HCl attack on an Y(OH)$_{2}$(H$_{2}$O)-OY(OH)$_{2}$(H$_{2}$O) cluster representing Y$_{2}$O$_{3}$ with Y–O bond rupture in aqueous medium, 3 further explicit waters, etchant at 1 mol/L, its parts already together, a path on which the metal first binds the new group | LC-ωPBE-D3(BJ)/SMD//B3LYP-D4 (remark: this method missed its lab check; includes the metal's uptake of water; the metal may hold too few waters; forms with a further bridge, which can be much lower, were left out) | complexation free energy at 25 °C (reactant complex minus separated reactants): -131.6 kJ mol⁻¹ | Gibbs free energy of the first transition state (Y-Cl bond formation) relative to the separated reactants at 25 °C: -109.7 kJ mol⁻¹ | Gibbs free energy change from the separated reactants to the bond-intact intermediate bearing a new non-water ligand on the metal center at 25 °C: -122.8 kJ mol⁻¹ | Gibbs free energy of TS2 (Y–O bond cleavage) relative to the separated reactants at 25 °C: -81.0 kJ mol⁻¹ | Gibbs energy ΔG of the post-reactive complex relative to the reactants at infinite separation (25 °C): -88.9 kJ mol⁻¹
H$_{3}$PO$_{4}$-induced Ge-Ge bond breaking in GeH$_{2}$(GeH$_{3}$)-GeH$_{3}$ (a germanium cluster model) in water, 3 further explicit waters, etchant at 1 mol/L, direct path with no adduct | ωB97M-V/SMD//B3LYP-D4 (remark: this method missed its lab check) | complexation free energy at 25 °C (reactant complex minus separated reactants): 29.9 kJ mol⁻¹ | Gibbs energy of activation Δ‡G at 25 °C for step 1 (germanium–oxygen bond formation, germanium–germanium bond cleavage and hydrogen transfer) referenced to the separated reactants: 169.1 kJ mol⁻¹ | intermediate free energy referenced to the free reactants (bond broken, entering group bonded to the centre, 25 °C): 160.0 kJ mol⁻¹ | Gibbs energy ΔG of the post-reactive complex relative to the reactants at infinite separation (25 °C): 28.2 kJ mol⁻¹
the aqueous cleavage of the Si-N bond of Si(NH2)3-NHSiF3 (a cluster model of silicon nitride) by HF, 3 further explicit waters, etchant at 1 mol/L, associative path | ωB97M-V/C-PCM//B3LYP-D4 (remark: this method missed its lab check) | complexation free energy at 25 °C (reactant complex minus separated reactants): 15.0 kJ mol⁻¹ | Gibbs free energy of the first transition state (Si-F bond formation) relative to the separated reactants at 25 °C: 28.1 kJ mol⁻¹ | free-energy difference at 25 °C (first intermediate, an adduct, minus separated reactants): -47.1 kJ mol⁻¹ | ΔG(separated reactants → adduct Int2) at 25 °C: -6.6 kJ mol⁻¹ | ΔG(25 °C) for separated reactants → TS3 (H transfer accompanying Si–O formation): 38.1 kJ mol⁻¹ | ΔG(INT3, adduct) vs. separated reactants at 25 °C: -54.8 kJ mol⁻¹
aqueous cleavage of the Si-O bond of Si(OH)-O at a corner of the prism Si6O9, on the edge between its two triangles, whose other corners bear H (a cluster model of SiO2) by HF with H3O⁺, 3 further explicit waters, etchant at 1 mol/L, its parts already together, associative path | ωB97M-V/C-PCM//B3LYP-D4 (remark: this method missed its lab check) | complexation free energy at 25 °C (reactant complex minus separated reactants): 39.3 kJ mol⁻¹ | free energy of TS1 (Si–F formation with H transfer) relative to the isolated reactants at 25 °C: 71.6 kJ mol⁻¹ | relative Gibbs energy of the intermediate adduct (25 °C, separated reactants taken as zero): 64.9 kJ mol⁻¹ | G$_{rel}$ of transition state 2 (H transfer and Si–O bond rupture, 25 °C, zero at the isolated reactants): 75.4 kJ mol⁻¹ | Gibbs energy ΔG of the post-reactive complex relative to the reactants at infinite separation (25 °C): 25.0 kJ mol⁻¹
breaking of the Si-O bond in a cluster model of SiO$_{2}$, Si(OH)F$_{2}$-OSi(OH)$_{3}$, on reaction with F⁻ in the aqueous phase, 3 further explicit waters, etchant at 1 mol/L, associative path | ωB97M-V/SMD//B3LYP-D4 (remark: this method missed its lab check) | complexation free energy at 25 °C (reactant complex minus separated reactants): -10.3 kJ mol⁻¹ | Gibbs free energy of the first transition state (Si-F bond formation) relative to the separated reactants at 25 °C: 6.1 kJ mol⁻¹ | free-energy difference at 25 °C (first intermediate, an adduct, minus separated reactants): -29.2 kJ mol⁻¹ | free energy of the second transition state (formation of the Si–O bond) relative to the isolated reactants at 25 °C: 8.8 kJ mol⁻¹ | ΔG(separated reactants → adduct Int2) at 25 °C: 2.8 kJ mol⁻¹ | G$_{rel}$ of TS3 (breaking Si···O bond, 3 H transfers, zero at separated reactants, 25 °C): 42.2 kJ mol⁻¹
the aqueous oxidation of the Si-Ge bond of SiH2(OH)-Ge(SiH3)3 (a cluster model of SiGe) by peracetic acid, 3 further explicit waters, etchant at 1 mol/L, multistep oxidation | ωB97M-V/C-PCM//B3LYP-D4 (remark: this method missed its lab check) | complexation free energy at 25 °C (reactant complex minus separated reactants): 20.9 kJ mol⁻¹ | relative Gibbs energy of the intermediate adduct (25 °C, separated reactants taken as zero): 77.5 kJ mol⁻¹ | ΔG(TS2) vs. separated reactants (Ge–O forming, Si–Ge and O–O breaking, 25 °C): 85.6 kJ mol⁻¹ | Gibbs energy ΔG of the post-reactive complex relative to the reactants at infinite separation (25 °C): -412.3 kJ mol⁻¹
aqueous oxidation of the Si-Si bond of SiH-Si at a corner of a ten-atom cage cut from silicon and capped with H, as on a (111) face (a cluster model of silicon) by H2O2, 3 further explicit waters, etchant at 1 mol/L, one-step oxidation | r2SCAN-D4/SMD//B3LYP-D4 (remark: this method missed its lab check) | complexation free energy at 25 °C (reactant complex minus separated reactants): 30.0 kJ mol⁻¹ | Gibbs energy of the transition state relative to the separated reactants (2 Si-O bonds form, Si-Si breaks and O-O breaks, 25 °C): 95.1 kJ/mol | Gibbs energy ΔG of the post-reactive complex relative to the reactants at infinite separation (25 °C): -428.4 kJ mol⁻¹
HF$_{2}$⁻-mediated Ge–Sn bond scission in the GeSn model cluster GeH$_{2}$(OH)-SnH$_{3}$ in water, 3 further explicit waters, etchant at 1 mol/L, direct path with no adduct | LC-ωPBE-D3(BJ)/SMD//B3LYP-D4 (remark: this method missed its lab check) | complexation free energy at 25 °C (reactant complex minus separated reactants): 28.2 kJ mol⁻¹ | Gibbs energy of the first intermediate relative to the separated reactants (with the bond broken and a new group on the center, 25 °C): 108.6 kJ/mol | ΔG(TS2, Ge–F formation + H transfer) vs. separated reactants at 25 °C: 113.7 kJ mol⁻¹ | ΔG(IM2) relative to isolated reactants (bond cleaved, new group on central atom, T = 25 °C): 111.4 kJ mol⁻¹ | TS3 free energy referenced to the free reactants (H transfer, 25 °C): 120.5 kJ mol⁻¹ | Gibbs energy ΔG of the post-reactive complex relative to the reactants at infinite separation (25 °C): 19.2 kJ mol⁻¹
aqueous cleavage of the Sn-O bond of Sn(OH)3-OIn(OH)2(H2O) (a cluster model of an oxide of In, Ga, Zn or Sn, such as IGZO or ITO) by H2O2 (keeping its O-O bond), 3 further explicit waters, etchant at 1 mol/L, a path on which the metal first binds the new group | r2SCAN-D4/SMD//B3LYP-D4 (remark: this method missed its lab check; includes the metal's uptake of water; the metal may hold too few waters; forms with a further bridge, which can be much lower, were left out) | complexation free energy at 25 °C (reactant complex minus separated reactants): -80.8 kJ mol⁻¹ | Gibbs free energy of the first transition state (Sn-O bond formation) relative to the separated reactants at 25 °C: -73.4 kJ mol⁻¹ | G$_{rel}$ of the 1st intermediate (intact bond, new metal-bound group other than H2O, T = 25 °C, referenced to separated reactants): -103.8 kJ mol⁻¹ | relative Gibbs energy ΔG of INT2 (bond uncleaved, incoming non-water group bound to the metal, 25 °C, separated reactants as zero): -108.4 kJ mol⁻¹ | G$_{rel}$ of the 3rd TS (Sn-O bond-breaking step, T = 25 °C, zero at isolated reactants): -65.2 kJ mol⁻¹ | Gibbs energy ΔG of the post-reactive complex relative to the reactants at infinite separation (25 °C): -66.6 kJ mol⁻¹
oxidation of the Ge–Si linkage in the SiGe model compound GeH(GeH$_{3}$)(SiH$_{3}$)–SiH$_{3}$ with AcOOH in H2O, 3 further explicit waters, etchant at 1 mol/L, one-step oxidation | r2SCAN-D4/SMD//B3LYP-D4 (remark: this method missed its lab check) | complexation free energy at 25 °C (reactant complex minus separated reactants): 22.3 kJ mol⁻¹ | Gibbs energy of the transition state relative to the separated reactants (Ge-O forms, Si-O forms, Ge-Si breaks, O-O breaks and H transfer, 25 °C): 70.5 kJ/mol | Gibbs energy ΔG of the post-reactive complex relative to the reactants at infinite separation (25 °C): -381.0 kJ mol⁻¹
HF-assisted aqueous-phase reaction GeH$_{2}$(GeH$_{3}$)-GeH$_{3}$ + H2O (Ge–Ge cleavage, Ge cluster model), 3 further explicit waters, etchant at 1 mol/L, direct path with no adduct | r2SCAN-D4/SMD//B3LYP-D4 (remark: this method missed its lab check) | complexation free energy at 25 °C (reactant complex minus separated reactants): 26.7 kJ mol⁻¹ | Gibbs energy of the transition state relative to the separated reactants (Ge-O forms, Ge-Ge breaks and H transfer, 25 °C): 164.6 kJ/mol | Gibbs energy ΔG of the post-reactive complex relative to the reactants at infinite separation (25 °C): 43.3 kJ mol⁻¹
the aqueous cleavage of the Si-Si bond of Si(GeH3)(SiH3)(OH)-SiH3 (a cluster model of SiGe) by F⁻, 3 further explicit waters, etchant at 1 mol/L, associative path | r2SCAN-D4/SMD//B3LYP-D4 (remark: this method missed its lab check) | complexation free energy at 25 °C (reactant complex minus separated reactants): 12.7 kJ mol⁻¹ | Gibbs free energy of the first transition state (Si-F bond formation) relative to the separated reactants at 25 °C: 46.7 kJ mol⁻¹ | free-energy difference at 25 °C (first intermediate, an adduct, minus separated reactants): 23.5 kJ mol⁻¹ | free energy of the second transition state (Si–Si bond breaking) with respect to the isolated reactants at 25 °C: 69.3 kJ mol⁻¹ | ΔG(IM2) relative to isolated reactants (bond cleaved, new group on central atom, T = 25 °C): 53.4 kJ mol⁻¹ | Gibbs energy ΔG of the post-reactive complex relative to the reactants at infinite separation (25 °C): -56.0 kJ mol⁻¹
Si-N bond breaking by H2O (H$_{3}$PO$_{4}$-assisted, aqueous, Si3N4 cluster model Si(NH$_{2}$)$_{3}$-NH$_{2}$), 3 further explicit waters, etchant at 1 mol/L, associative path | LC-ωPBE-D3(BJ)/SMD//B3LYP-D4 (remark: this method missed its lab check) | complexation free energy at 25 °C (reactant complex minus separated reactants): -29.1 kJ mol⁻¹ | Gibbs free energy of the first transition state (Si-O bond formation) relative to the separated reactants at 25 °C: 7.3 kJ mol⁻¹ | free-energy difference at 25 °C (first intermediate, an adduct, minus separated reactants): -34.6 kJ mol⁻¹ | Gibbs energy ΔG of transition state 2 (transfer of hydrogen) relative to the infinitely separated reactants at 25 °C: -16.7 kJ mol⁻¹ | ΔG(separated reactants → adduct Int2) at 25 °C: -23.1 kJ mol⁻¹ | ΔG(INT3, adduct) vs. separated reactants at 25 °C: -78.0 kJ mol⁻¹
aqueous cleavage of the Si-C bond of Si(OH)3-CH2OH (a cluster model of a low-k film, as made or after a plasma) by HF2⁻, 3 further explicit waters, etchant at 1 mol/L, associative path | r2SCAN-D4/SMD//B3LYP-D4 (remark: this method missed its lab check) | complexation free energy at 25 °C (reactant complex minus separated reactants): 1.7 kJ mol⁻¹ | Gibbs free energy of the first transition state (Si-F bond formation) relative to the separated reactants at 25 °C: 39.5 kJ mol⁻¹ | relative Gibbs energy of the intermediate adduct (25 °C, separated reactants taken as zero): 16.6 kJ mol⁻¹ | G(TS2) − ΣG(isolated reactants) for Si–C bond breaking with H transfer at 25 °C: 121.8 kJ mol⁻¹ | Gibbs energy ΔG of the post-reactive complex relative to the reactants at infinite separation (25 °C): -127.3 kJ mol⁻¹
Si–Si bond-breaking reaction between HF$_{2}$⁻ and SiH$_{2}$(OH)-Si(SiH$_{3}$)(GeH$_{3}$)$_{2}$, a cluster model for SiGe, in water, 3 further explicit waters, etchant at 1 mol/L, associative path | LC-ωPBE-D3(BJ)/SMD//B3LYP-D4 (remark: this method missed its lab check) | complexation free energy at 25 °C (reactant complex minus separated reactants): 22.3 kJ mol⁻¹ | Gibbs activation energy ΔG‡ of TS1 measured from the separate reactants (2 H transfers with formation of the Si-F bond, 25 °C): 50.9 kJ mol⁻¹ | free-energy difference at 25 °C (first intermediate, an adduct, minus separated reactants): 32.1 kJ mol⁻¹ | free energy of the second transition state (Si–Si bond breaking) with respect to the isolated reactants at 25 °C: 57.7 kJ mol⁻¹ | ΔG(IM2) relative to isolated reactants (bond cleaved, new group on central atom, T = 25 °C): 48.1 kJ mol⁻¹ | TS3 free energy referenced to the free reactants (H transfer, 25 °C): 56.6 kJ mol⁻¹
Si-O bond breaking (Zr silicate cluster: Si(OH)$_{3}$-OZr(OH)$_{3}$, etchant: HF, solvent: water), 3 further explicit waters, etchant at 1 mol/L, associative path | ωB97M-V/C-PCM//B3LYP-D4 (remark: this method missed its lab check; includes the metal's uptake of water; the metal may hold too few waters; forms with a further bridge, which can be much lower, were left out) | complexation free energy at 25 °C (reactant complex minus separated reactants): -68.8 kJ mol⁻¹ | free energy of TS1 (Si–F formation with H transfer) relative to the isolated reactants at 25 °C: -1.3 kJ mol⁻¹ | relative Gibbs energy of the intermediate adduct (25 °C, separated reactants taken as zero): -48.9 kJ mol⁻¹ | Gibbs free energy of TS2 (Si–O bond cleavage) relative to the separated reactants at 25 °C: -27.3 kJ mol⁻¹ | Gibbs energy ΔG of the post-reactive complex relative to the reactants at infinite separation (25 °C): -45.9 kJ mol⁻¹
Si–C bond cleavage by aqueous OH⁻ in the low-k organosilicate cluster model Si(CH$_{3}$)$_{3}$-CH$_{3}$, 3 further explicit waters, etchant at 1 mol/L, direct path with no adduct | r2SCAN-D4/SMD//B3LYP-D4 (remark: this method missed its lab check) | complexation free energy at 25 °C (reactant complex minus separated reactants): 27.0 kJ mol⁻¹ | Gibbs energy of the transition state relative to the separated reactants (Si-O forms, Si-C breaks and 2 H transfers, 25 °C): 172.6 kJ/mol | Gibbs energy ΔG of the post-reactive complex relative to the reactants at infinite separation (25 °C): -83.5 kJ mol⁻¹
H$_{2}$F$_{3}$⁻-mediated cleavage of the Si-O bond of Si(OH)$_{3}$-OH in water, 3 further explicit waters, etchant at 1 mol/L, associative path | r2SCAN-D4/SMD//B3LYP-D4 (remark: this method missed its lab check) | complexation free energy at 25 °C (reactant complex minus separated reactants): -1.4 kJ mol⁻¹ | free energy of TS1 (Si–F formation with H transfer) relative to the isolated reactants at 25 °C: 45.2 kJ mol⁻¹ | relative Gibbs energy of the intermediate adduct (25 °C, separated reactants taken as zero): 11.0 kJ mol⁻¹ | Gibbs free energy of TS2 (Si–O bond cleavage) relative to the separated reactants at 25 °C: 19.3 kJ mol⁻¹ | Gibbs energy ΔG of the post-reactive complex relative to the reactants at infinite separation (25 °C): -19.0 kJ mol⁻¹
the aqueous cleavage of the Si-O bond of SiF-O at a corner of the cage Si4O6, whose other corners bear H (a cluster model of SiO2) by water, 3 further explicit waters, in pure water, associative path | ωB97M-V/C-PCM//B3LYP-D4 (remark: this method missed its lab check) | complexation free energy at 25 °C (reactant complex minus separated reactants): 22.8 kJ mol⁻¹ | Gibbs free energy of the first transition state (Si-O bond formation) relative to the separated reactants at 25 °C: 31.8 kJ mol⁻¹ | free-energy difference at 25 °C (first intermediate, an adduct, minus separated reactants): 20.3 kJ mol⁻¹ | Gibbs energy ΔG of transition state 2 (transfer of hydrogen) relative to the infinitely separated reactants at 25 °C: 32.6 kJ mol⁻¹ | ΔG(separated reactants → adduct Int2) at 25 °C: 35.3 kJ mol⁻¹ | Gibbs energy ΔG of the post-reactive complex relative to the reactants at infinite separation (25 °C): -62.9 kJ mol⁻¹
aqueous cleavage of the Ge-O bond of GeH2(GeH3)-OH (a cluster model of germanium) by H2O2 (keeping its O-O bond), 3 further explicit waters, etchant at 1 mol/L, associative path | ωB97M-V/SMD//B3LYP-D4 (remark: this method missed its lab check) | complexation free energy at 25 °C (reactant complex minus separated reactants): 20.0 kJ mol⁻¹ | relative Gibbs energy of the intermediate adduct (25 °C, separated reactants taken as zero): 98.6 kJ mol⁻¹ | Gibbs energy ΔG of the post-reactive complex relative to the reactants at infinite separation (25 °C): 20.2 kJ mol⁻¹
wet-etch step in which aqueous HF cleaves the Ge-H bond of SiGe (modeled as the cluster GeH(SiH$_{3}$)(OH)-H), 3 further explicit waters, etchant at 1 mol/L, associative path | PBE0-D3(BJ)/SMD//B3LYP-D4 (remark: this method missed its lab check) | complexation free energy at 25 °C (reactant complex minus separated reactants): 14.2 kJ mol⁻¹ | Gibbs activation energy ΔG‡ of TS1 measured from the separate reactants (4 H transfers with formation of the Ge-F bond, 25 °C): 61.9 kJ mol⁻¹ | relative Gibbs energy of the intermediate adduct (25 °C, separated reactants taken as zero): 15.7 kJ mol⁻¹ | Gibbs free energy of TS2 (Ge–H cleavage and 4 H transfers) relative to the separated reactants at 25 °C: 118.5 kJ mol⁻¹ | Gibbs energy ΔG of the post-reactive complex relative to the reactants at infinite separation (25 °C): -1.4 kJ mol⁻¹
Si-N cleavage reaction in silicon nitride wet etching by aqueous H$_{2}$F$_{3}$⁻ (model cluster Si(NHSiH$_{3}$)$_{2}$F-NHSiH$_{3}$), 3 further explicit waters, etchant at 1 mol/L, associative path | ωB97M-V/SMD//B3LYP-D4 (remark: this method missed its lab check) | complexation free energy at 25 °C (reactant complex minus separated reactants): 25.2 kJ mol⁻¹ | free energy of TS1 (Si–F formation with H transfer) relative to the isolated reactants at 25 °C: 43.5 kJ mol⁻¹ | free-energy difference at 25 °C (first intermediate, an adduct, minus separated reactants): 10.1 kJ mol⁻¹ | Gibbs free energy of TS2 (4 H transfers) relative to the separated reactants at 25 °C: 23.2 kJ mol⁻¹ | ΔG(separated reactants → adduct Int2) at 25 °C: -8.9 kJ mol⁻¹ | ΔG(INT3, adduct) vs. separated reactants at 25 °C: -12.2 kJ mol⁻¹
water-induced Si–Si bond scission in the Si(SiH$_{3}$)$_{2}$(OH)-SiH$_{3}$ cluster model of silicon in aqueous solution, 3 further explicit waters, in pure water, associative path | ωB97M-V/SMD//B3LYP-D4 (remark: this method missed its lab check) | complexation free energy at 25 °C (reactant complex minus separated reactants): 12.5 kJ mol⁻¹ | Gibbs activation energy ΔG‡ of TS1 measured from the separate reactants (2 H transfers with formation of the Si-O bond, 25 °C): 94.5 kJ mol⁻¹ | relative Gibbs energy of the intermediate adduct (25 °C, separated reactants taken as zero): 94.5 kJ mol⁻¹ | TS2 free energy relative to the sum of the isolated reactants (Si-Si breaking, transfer of 2 H, T = 25 °C): 105.1 kJ mol⁻¹ | Gibbs energy ΔG of the post-reactive complex relative to the reactants at infinite separation (25 °C): -77.0 kJ mol⁻¹
oxidation of the Ge–Si linkage in the SiGe model compound GeH$_{3}$–SiH$_{3}$ with AcOOH in H2O, 3 further explicit waters, etchant at 1 mol/L, one-step oxidation | r2SCAN-D4/SMD//B3LYP-D4 (remark: this method missed its lab check) | complexation free energy at 25 °C (reactant complex minus separated reactants): 24.9 kJ mol⁻¹ | Gibbs energy of the transition state relative to the separated reactants (Ge-O forms, Si-O forms, Ge-Si breaks, O-O breaks and H transfer, 25 °C): 72.4 kJ/mol | Gibbs energy ΔG of the post-reactive complex relative to the reactants at infinite separation (25 °C): -394.2 kJ mol⁻¹
the aqueous cleavage of the Si-C bond of Si(OH)3-CH2SiH3 (a cluster model of SiC or SiCO) by HF, 2 further explicit waters, etchant at 1 mol/L, dissociative path | DLPNO-CCSD(T)/CBS//B3LYP-D4 plus ωB97M-V/SMD solvation (remark: this method missed its lab check) | complexation free energy at 25 °C (reactant complex minus separated reactants): 25.5 kJ mol⁻¹ | Gibbs energy of the first transition state relative to the separated reactants (Si-C breaks and 2 H transfers, 25 °C): 170.5 kJ/mol | relative Gibbs free energy of the intermediate at 25 °C (bond broken and not replaced, separated reactants = 0): 130.2 kJ mol⁻¹ | relative Gibbs energy of TS2 at 25 °C (forming Si–F bond, 2 H transfers, separated reactants = 0): 151.4 kJ mol⁻¹ | Gibbs energy ΔG of the post-reactive complex relative to the reactants at infinite separation (25 °C): -86.5 kJ mol⁻¹
the aqueous cleavage of the Si-N bond of Si(NHSiH3)2F-NHSiH3 (a cluster model of silicon nitride) by NH3, 3 further explicit waters, etchant at 1 mol/L, associative path | PBE0-D3(BJ)/SMD//B3LYP-D4 (remark: this method missed its lab check) | complexation free energy at 25 °C (reactant complex minus separated reactants): 26.1 kJ mol⁻¹ | free energy of TS1 (Si–O formation with H transfer) relative to the isolated reactants at 25 °C: 64.5 kJ mol⁻¹ | free-energy difference at 25 °C (first intermediate, an adduct, minus separated reactants): 26.9 kJ mol⁻¹ | Gibbs energy ΔG of transition state 2 (transfer of hydrogen) relative to the infinitely separated reactants at 25 °C: 40.2 kJ mol⁻¹ | ΔG(separated reactants → adduct Int2) at 25 °C: 19.8 kJ mol⁻¹ | Gibbs free energy of TS3 (Si-N bond formation) relative to the separated reactants at 25 °C: 83.9 kJ mol⁻¹
the aqueous cleavage of the Ta-O bond of TaO(OH)2-OTaO(OH)2 (a cluster model of Ta2O5) by water, 3 further explicit waters, in pure water, hydrolysis | LC-ωPBE-D3(BJ)/SMD//B3LYP-D4 (remark: this method missed its lab check; includes the metal's uptake of water; the metal may hold too few waters; forms with a further bridge, which can be much lower, were left out) | complexation free energy at 25 °C (reactant complex minus separated reactants): -69.5 kJ mol⁻¹ | transition-state Gibbs energy with respect to the separated reactants (Ta–O scission, 25 °C): -6.7 kJ mol⁻¹ | Gibbs energy ΔG of the post-reactive complex relative to the reactants at infinite separation (25 °C): -52.1 kJ mol⁻¹
Si–N bond cleavage by F⁻ in the silicon nitride cluster model Si(NH$_{2}$)$_{2}$F-NHSiH$_{3}$ in aqueous solution, no further explicit waters, etchant at 1 mol/L, associative path | r2SCAN-D4/SMD//B3LYP-D4 (remark: this method missed its lab check; with so few waters the separated reactants lie too high, so the etchant seems too reactive) | complexation free energy at 25 °C (reactant complex minus separated reactants): -10.3 kJ mol⁻¹ | Gibbs free energy of the first transition state (Si-F bond formation) relative to the separated reactants at 25 °C: 8.3 kJ mol⁻¹ | relative Gibbs energy of the intermediate adduct (25 °C, separated reactants taken as zero): -63.1 kJ mol⁻¹ | Gibbs free energy of TS2 (Si–N bond cleavage) relative to the separated reactants at 25 °C: 58.0 kJ mol⁻¹ | Gibbs energy ΔG of the post-reactive complex relative to the reactants at infinite separation (25 °C): 32.0 kJ mol⁻¹
Zr–O bond rupture upon OH⁻ attack on the Zr-silicate model compound Zr(OH)$_{3}$-OSi(OH)$_{3}$ in aqueous media, 3 further explicit waters, etchant at 1 mol/L, hydrolysis | LC-ωPBE-D3(BJ)/SMD//B3LYP-D4 (remark: this method missed its lab check; includes the metal's uptake of water; the metal may hold too few waters; forms with a further bridge, which can be much lower, were left out) | complexation free energy at 25 °C (reactant complex minus separated reactants): -67.5 kJ mol⁻¹ | transition-state Gibbs energy with respect to the separated reactants (Zr–O scission, 25 °C): -20.8 kJ mol⁻¹ | Gibbs energy ΔG of the post-reactive complex relative to the reactants at infinite separation (25 °C): -46.5 kJ mol⁻¹
breaking of the silicon-silicon bond in Si(OH)$_{3}$-SiH$_{3}$ (a molecular model of silicon) by the OH⁻ ion in water, 6 further explicit waters, etchant at 1 mol/L, associative path | ωB97M-V/SMD//B3LYP-D4 (remark: this method missed its lab check) | complexation free energy at 25 °C (reactant complex minus separated reactants): -22.5 kJ mol⁻¹ | free energy of TS1 (Si–O formation with H transfer) relative to the isolated reactants at 25 °C: 32.8 kJ mol⁻¹ | free-energy difference at 25 °C (first intermediate, an adduct, minus separated reactants): 10.6 kJ mol⁻¹ | free energy of the second transition state (Si–Si bond breaking) with respect to the isolated reactants at 25 °C: 13.2 kJ mol⁻¹ | ΔG(IM2) relative to isolated reactants (bond cleaved, new group on central atom, T = 25 °C): -28.4 kJ mol⁻¹ | TS3 free energy referenced to the free reactants (H transfer, 25 °C): -19.4 kJ mol⁻¹
solution-phase Si-Si bond oxidation of Si(SiH$_{3}$)$_{2}$(OH)-SiH$_{3}$ (Si cluster model, oxidizer: H$_{2}$SO$_{5}$, solvent: water), 3 further explicit waters, etchant at 1 mol/L, its parts already together, multistep oxidation | r2SCAN-D4/SMD//B3LYP-D4 (remark: this method missed its lab check) | complexation free energy at 25 °C (reactant complex minus separated reactants): 12.8 kJ mol⁻¹ | free energy of TS1 (Si–O formation with H transfer) relative to the isolated reactants at 25 °C: 70.0 kJ mol⁻¹ | relative Gibbs energy of the intermediate adduct (25 °C, separated reactants taken as zero): 65.9 kJ mol⁻¹ | relative Gibbs energy of TS2 at 25 °C (forming Si-O, breaking Si-Si and O-O, transferring H, separated reactants = 0): 69.4 kJ mol⁻¹ | Gibbs energy ΔG of the post-reactive complex relative to the reactants at infinite separation (25 °C): -491.6 kJ mol⁻¹
Si–N bond cleavage in Si(OH)$_{3}$-N(SiH$_{3}$)$_{2}$ (a silicon nitride cluster model) by OH⁻ with N(CH$_{3}$)$_{4}$⁺ in aqueous solution, 3 further explicit waters, etchant at 1 mol/L, its parts already together, associative path | ωB97M-V/SMD//B3LYP-D4 (remark: this method missed its lab check) | complexation free energy at 25 °C (reactant complex minus separated reactants): -20.9 kJ mol⁻¹ | Gibbs free energy of the first transition state (Si-O bond formation) relative to the separated reactants at 25 °C: 33.3 kJ mol⁻¹ | relative Gibbs energy of the intermediate adduct (25 °C, separated reactants taken as zero): 0.0 kJ mol⁻¹ | G$_{rel}$ of transition state 2 (H transfer and Si–N bond rupture, 25 °C, zero at the isolated reactants): 40.8 kJ mol⁻¹ | Gibbs energy ΔG of the post-reactive complex relative to the reactants at infinite separation (25 °C): -47.1 kJ mol⁻¹